Simulation summary

We ran r2SCAN on Na4ScAs (112) (space group #139) and found that its surface energy per unit area is 0.35 J m-2.
When LiSc2Zn4Al (111) (space group #123) is calculated with PBEsol, the surface energy per unit area is 1.43 J m-2.